Computed values

r2SCAN gives Yb2AlSi2 (space group P4/mbm) a bulk modulus B_0 of 76 GPa.

r2SCANh gives Pt3Bi2S2 (space group I213, No. 199) a density ρ of 11.68 g/cm³ and an E_hull (compound itself excluded from the hull) of 73 meV/atom.

G₀W₀@r2SCAN predicts that alpha-Ga4GeO8 (start: r²SCAN) has a G0W0-corrected r2SCAN minimum direct band gap of 5.03 eV and a direct QP gap minus fundamental QP gap (G_0W_0 from r2SCAN) of 0.03 eV.

r2SCAN gives Mn4Fe2Ga3 (space group C2/m, No. 12) an enthalpy of formation of -0.14 eV atom⁻¹.

r2SCAN+rVV10 predicts that CdZr(AsO4)2 (space group C2/m, No. 12) has a vertical energy gap from the conduction band edge to the next band up of 0.85 eV, a smallest energy separation to the next band among states near the valence band maximum of 0.41 eV, an effective hole mass m_h* along the direction of smallest mass of 1.18 m_e, a hole effective mass in the heaviest direction of 36.21 m_e, an abs(E_v↑ − E_v↓) of 0.00 eV and an energy separation between the highest and second-highest valence bands at the VBM k-point of 0.96 eV.

r2SCAN+rVV10 predicts that Hg3BeSe4 (space group P-43m, No. 215) has a volume per atom of 25.5 A^3/atom.

r2SCAN gives CdAlSbS (space group R3m, No. 160) an enthalpy of formation of -0.58 eV atom⁻¹.

optB86b-vdW predicts that massicot (lead monoxide) has a density ρ of 9.49 g/cm³ and an E_hull (compound itself excluded from the hull) of -190 meV/atom. In the lab, it shows a density of 9.6 g/cm³ (β, orthorhombic (massicot)).